First-principles data

At the r2SCAN level, Si at the Σ3 (111)[1-10] symmetric tilt grain boundary in fcc Cu (one solute atom per 0.66 nm²) (remark: this method missed its lab check) shows an energy change on moving the solute from a substitutional site in bulk Cu to the most stable segregation site of -0.02 eV.